Crystal & Case & Theory & Remark & Result \\
\hline
Si0.5Ge0.5(100)-(2×1), with one Cl on each dimer atom versus amorphous SiO2 with 4.1 OH per nm² & initial uptake of methylsilane with no inhibitor, P$_{prec}$ = 10 Pa & transition-state theory on optB88-vdW//r2SCAN+rVV10 (no better than guessing on published processes) & r2SCAN+rVV10 missed its lab check on sticking probabilities; first steps on ideal surfaces, not a film's selectivity; one patch of a glass that a learned potential made; the limits are for a further step that takes 1 s or no time; the slab has a lower form; this approach missed its lab check on selectivity & lower limit of log10 of the uptake-rate selectivity for Cl-terminated SiGe over SiO$_{2}$ at 400 °C -9.3; lower limit of log10 of the uptake-rate selectivity for Cl-terminated SiGe over SiO$_{2}$ at 500 °C -9.8; lower limit of log10 of the uptake-rate selectivity for Cl-terminated SiGe over SiO$_{2}$ at 600 °C -10.1; upper limit at 400 °C of the common logarithm of the rate of uptake on SiGe with Cl termination normalised to that on SiO$_{2}$ -0.1; upper limit at 500 °C of the common logarithm of the rate of uptake on SiGe with Cl termination normalised to that on SiO$_{2}$ 0.0; upper limit at 600 °C of the common logarithm of the rate of uptake on SiGe with Cl termination normalised to that on SiO$_{2}$ 0.1 \\
the reaction Al(CH3)3* + ScI3* → Al(CH3)3I* + ScI2* on Al/Sc-terminated Al3Sc(111) & - & RPBE//rev-vdW-DF2 & this method puts whole depositions too far uphill; an adsorbate has partly split & reaction energy E$_{rxn}$, non-interacting separate adsorbates 0.82 eV \\